Crystal; Symmetry; Functional; Result
TiV2O6; Cm; HSE06; magnitude of the largest V magnetic moment within atomic spheres 0.77 μ_B
WVCeKO6; Cm, No. 8; HSE06; "magnitude of the largest V magnetic moment within atomic spheres 1.96 μ_B; magnitude of the largest Ce magnetic moment within atomic spheres 0.95 μ_B"
PaVO4F; C2/m; HSE06; magnitude of the largest V magnetic moment within atomic spheres 0.69 μ_B
V4MgO10; P-1, No. 2; HSE06; magnitude of the largest V magnetic moment within atomic spheres 0.74 μ_B
PdCo2RbBr8; P-1, No. 2; HSE06; "magnitude of the largest Co magnetic moment within atomic spheres 2.56 μ_B; magnitude of the largest Pd magnetic moment within atomic spheres 0.48 μ_B"
FeI3Br4; Imm2; HSE06; "magnitude of the largest Fe magnetic moment within atomic spheres 3.88 μ_B; magnitude of the largest Br magnetic moment within atomic spheres 0.16 μ_B"
Sr6Ge2NS; P21/c, No. 14; HSE06; magnitude of the largest Ge magnetic moment within atomic spheres 0.26 μ_B
CsV4Se8O24Cl; I4; HSE06; magnitude of the largest V magnetic moment within atomic spheres 0.72 μ_B